DFT results

NiMnSb (nickel manganese antimonide) (I$\bar{4}$m2) (on the lattice of CuMnSb) was studied in PBEsol, where its density of states within about 0.4 eV of the Fermi level equals 0.565 states/eV per atom and its largest spin moment on one atom equals 3.743 μB. Experimentally, unstrained NiMnSb (half-Heusler, F-43m) has an ordered moment of 3.85 μB (for Mn, spin moment only, XMCD sum rules).
Within LDA, Zr5SnN6 (C2/m) is found to have a density of states within about 0.4 eV of the Fermi level of 0.327 states/eV per atom.
Within PBEsol+SOC, CsCl-type MnHg (Pm-3m) is found to have a density of states within about 0.4 eV of the Fermi level of 0.604 states/eV per atom and a largest spin moment on one atom of 3.839 μB. In experiments on it, the ordered moment is 3.9 μB (for Mn, neutron diffraction).
WMoAl10 (P312) (-1% biaxial strain in the (10-10) plane) was studied in PBE, where its density of states within about 0.4 eV of the Fermi level equals 0.192 states/eV per atom, its energy relative to the unstrained cell equals 2.743 meV/atom and its mean in-plane stress, positive in tension equals -2.889 GPa.